First-principles data

3C-SiC in F-43m, No. 216, C vacancy adjacent to a B dopant on a C site, 3C polytype, charge 0, spin 1/2, about Cs symmetry, nucleus: Si with 3 C at 1.86 to 1.91 Å, 3.19 Å from the atom with the most spin, mean of 2 alike / HSE06 hybrid DFT (remark: the isotropic part lacks core polarization) / ²⁹Si A-tensor principal component of least magnitude -94.8 MHz / ²⁹Si A-tensor principal component of second-largest magnitude -97.3 MHz / largest-magnitude principal value of the ²⁹Si hyperfine tensor -144 MHz
low quartz (SiO2), Os dopant on a Si site, charge +2, spin 1, about C2 symmetry, nucleus: Si with 4 O at 1.58 to 1.74 Å, 3.25 Å from the atom with the most spin, mean of 2 alike / HSE06 hybrid DFT (remark: the ground state is unsure; the isotropic part lacks core polarization) / ²⁹Si A-tensor principal component of least magnitude -4.38 MHz / ²⁹Si A-tensor principal component of second-largest magnitude -4.43 MHz / largest-magnitude principal value of the ²⁹Si hyperfine tensor -7.56 MHz